First-principles data

AgCd2GaSe4 (#8) by DFT-PBEsol → volume 26 Å³/atom
Ba3ZnS4 (#167) by DFT-PBEsol (remark: without LO-TO splitting) → highest zone-center phonon frequency 343 cm-1